elementary step Ru(C2H5)Cl3* + * → RuCl3* + C2H5* on Al-terminated RuAl(100) by optB88-vdW//rev-vdW-DF2 (remark: this method puts whole depositions too far uphill; a bond is so stretched that an adsorbate may be little more than its pieces) => reaction energy for separately adsorbed reactants and products 0.30 eV
pristine Cu(111), reaction Hf(NMe2)4 → C8H23HfN4* + H* (by C-H scission; Hf(NMe2)4 = tetrakis(dimethylamido)hafnium) at a full inhibitor layer of pivalic acid (bound by tBuCOOH → C5H9O2* + ½ H2; 3.4 per nm²), 1.48 nm² periodic slab model by rev-vdW-DF2//r2SCAN+rVV10 (remark: not checked against measurements; a product has no bond to the surface, and might desorb; the inhibitors move aside, over an unknown barrier) => ΔE$_{r}$ for forming the adsorbed products from the non-interacting reactants 0.82 eV
α-cristobalite SiO$_{2}$(101) with 4.9 Q3 silanols (single Si-OH) per nm², reaction O-SiH2(NEt2)* → O-SiH2(NHEt)* + CH2=CH2 (alkene elimination; following O-H* + SiH2(NEt2)2 → O-SiH2(NEt2)* + HNEt2; the grafted Si is bonded to one O of the surface), 1.63 nm² simulation cell by RPBE//r2SCAN+rVV10 (remark: not checked against measurements) => reaction energy with products at infinite separation 0.31 eV, energy change of reaction up to the adsorbed products 0.64 eV, ΔE$_{des}$ of the gaseous product -0.34 eV
reaction CH3C(CH2)C(CH2)(CH3)O* → dmbd* + O* on Ru(10-11), dmbd: 2,3-dimethylbutadiene by optB88-vdW//rev-vdW-DF2 (remark: not checked against measurements) => reaction energy for separately adsorbed reactants and products -1.14 eV